Calculated properties

Q: What does RPBE give for a single In adatom on bare C54-TiSi2(001) (unreacted with the surface) (remark: the same calculation in r2SCAN+rVV10 missed its lab check; rests on an intact structure that is metastable against reacting with the surface; the thin slab distorts; the surface is metastable, as it has a lower form)?
A: The binding energy against the free atom (positive if bound) is 1.91 eV.

Task: estimate the rev-vdW-DF2 result for N atom adsorbed on the clean Cu(110) surface (adsorbate density 0.93 nm^-2) (remark: the same calculation in r2SCAN+rVV10 missed its lab check).
Answer: adsorption energy (negative if bound) -4.21 eV and adsorption energy (against half a free N2 molecule) 0.95 eV

Q: What does LAK on r2SCAN geometries give for an O atom (bonded to 1 In, 1 Ga and 1 Zn; 3.25 Å from the defect) at an O vacancy (charge +2; the missing O was bonded to 1 In, 1 Ga and 1 Zn; nearest metals In at 2.1 Å, Ga at 2.4 Å, Zn at 2.7 Å, Ga at 3.6 Å and Ga at 3.7 Å) in melt-quenched amorphous InGaZnO₄ (quench rate 3 K/ps) (remark: such values missed their lab check; a learned potential made the glass; includes a lasting rearrangement of the glass)?
A: The quadrupole coupling C_Q of ¹⁷O is -4.77 MHz.

Q: What does HISS give for Mg on Ga's site with added H near the interface of pseudomorphic Al0.25Ga0.75N on GaN(0001) (4.0 Å into the Al0.25Ga0.75N from interface 1, the Ga face, (0001), of GaN against Al0.25Ga0.75N) (remark: one site in one model; shallow levels aren't counted)?
A: The stable charge across the gap of GaN is 0.00 e.

Task: estimate the harmonic transition-state theory on optB88-vdW//rev-vdW-DF2 result for the reaction (CH3)2NNH2* → N(CH3)2* + NH2* on Ir(111) precovered with 2.5 Me-amd per nm² (1.61 nm² cell, Me-amd: N,N'-dimethylacetamidinate) (remark: the same calculation in rev-vdW-DF2 missed its lab check on clean surfaces' barriers; any barrier to entering the layer is left out; may be too fast, as any rise to the separated fragments isn't counted).
Answer: log10 of the reaction probability per collision from the gas (300 °C, if the layer doesn't block it) 0.0

Q: What does HISS give for oxygen on the nitrogen site near the Al₂O₃/GaN(0001) interface (d = 0.9 Å into GaN, interface 1: Ga-polar GaN(0001)/Al₂O₃) (remark: one site in one model; the same calculation in HSE06 missed its lab check)?
A: The transition level above valence band of GaN (+1/-1) is 3.82 eV.

Task: estimate the HISS + one-dimensional multiphonon theory with HSE06 coupling result for P on O's site in wurtzite ZnO [P63mc] (net spin 1 μB at charge 0 and 0 μB at charge -1) (remark: the carrier changes its orbital on the way; from an extrapolated curve; other routes probably dominate; such values missed their lab check badly, and real capture can be far faster).
Answer: direct multiphonon capture cross-section at 300 K (hole capture at charge -1) 6.6e-23 cm²

Task: estimate the rev-vdW-DF2 result for the surface reaction Ta(CH₃O)(NH₂)* → Ta(NH₂)* + CH₃O* on the N termination of ε-phase TaN(101̄1) (remark: this method puts whole depositions too far uphill).
Answer: reaction energy (each species adsorbed separately) 0.17 eV